DFT results

formula; case; theory; average Li–O bond length over 3 bonds to the defect Li [Å]; total spin magnetic moment [μ_B]
wurtzite ZnO; lithium in an interstitial position (Liᵢ), +1 charge state, C_3v configuration; r²SCAN; 1.926; 0